{"compound": "Al5CuLaPd", "space_group": "Imm2, no. 44", "method": "DFT (r2SCAN)", "per-atom electron population of the occupied Cu(3d) states": 9.7, "Cu 3d-band center vs. EF (occupied states) [eV]": -4.16, "per-atom electron population of the occupied Al(3p) states": 2.2, "Al 3p-band center vs. EF (occupied states) [eV]": -3.58}